Simulation summary

formula; space group; method; remark; B2NP–B2NAs mixing energy (P3m1 endmembers as reference) [meV atom⁻¹]
trigonal B6N3As2P; P31m, no. 157; GGA-PBE; doubtful: the cell and its end members may not have kept one structure; 0.257